Calculated properties

Crystal	System	Theory	Remark	Result
single Si atom on free-standing 1L h-BN with a single B vacancy rimmed by 3 substitutional O atoms	at the maximum of the minimum-energy path through the sheet	r2SCAN+rVV10	bonds of the sheet break open	theoretical Γ–Γ electronic gap with 71 membrane atoms per supercell 1.89 eV
3.9 HBr nm⁻² on initially bare Si(111) with the (2×2) adatom–rest-atom reconstruction	removal of one surface atom as SiHBr(g), surface area of 1.53 nm² per cell	HSE06//r2SCAN+rVV10	not checked against measurements; a rebuilt layer, which a real surface needn't reach; an upper bound	lowest removal energy found among the sites, with any ligands supplied by the surface 4.12 eV